First-principles data

formula	symmetry	method	modulus of elasticity in shear [GPa]	elastic modulus [GPa]
NbVC	No. 156	r²SCAN	81	217
GdFe2Si2	No. 139	r²SCAN	75	187
CaBi4O8	No. 2	r²SCAN	28	72
Sr2La2O5	No. 64	GGA-PBEsol	48	125
PrMnO4	No. 14	r²SCAN	46	121
Mg2HgCdS4	No. 121	r2SCAN+rVV10	17	47
HfZr2O	No. 15	LDA	69	181
Mg7GaV8O16	No. 2	r²SCAN	102	256